Computed values

We ran GGA-PBE on Ba2SbH (R-3m) and found that its density is 4.69 g/cm³ and its cohesive energy is 2.90 eV/atom. When SrGeTeO<sub>6</sub> (#149) is calculated with GGA-PBE, the density is 5.06 g/cm³, the energy above competing phases is -63 meV/atom and the cohesive energy is 4.72 eV/atom. We ran GGA-PBE on CaNb2O4 (Pnnm) and found that its density is 5.39 g/cm³, its energy above competing phases is 51 meV/atom and its cohesive energy is 6.68 eV/atom. When Ag<sub>2</sub>S<sub>4</sub>O<sub>13</sub> (#1) is calculated with r2SCAN+rVV10, the density is 3.62 g/cm³, the energy above competing phases is 8 meV/atom and the cohesive energy is 4.06 eV/atom. When RbPbLuF6 (P-6) is calculated with r²SCAN, the density is 7.40 g/cm³ and the cohesive energy is 4.92 eV/atom. When TaOsB (#51) is calculated with GGA-PBE, the density is 16.99 g/cm³, the cohesive energy is 8.14 eV/atom and the states at Fermi level is 0.43 per eV per atom. We ran r²SCAN on TlPtF<sub>3</sub> (#221) and found that its density is 9.11 g/cm³, its energy above competing phases is 316 meV/atom and its cohesive energy is 3.44 eV/atom. When Bi2Cu7S7 (R3m) is calculated with r²SCAN, the density is 6.08 g/cm³, the energy above competing phases is 48 meV/atom, the cohesive energy is 3.54 eV/atom and the states at Fermi level is 0.26 per eV per atom.